Computed values

Formula, Symmetry, Functional, Average volume per atom [Å^3/atom]
ZnAu7, Fm-3m, r2SCAN meta-GGA, 17.1
LaTeO, I4/mmm, GGA-PBEsol, 24.6